formula & space group & method & compression modulus [GPa] \\
\hline
Au$_{6}$PtCoMn & No. 8 & SevenNet-0 (machine-learned potential) & 147 \\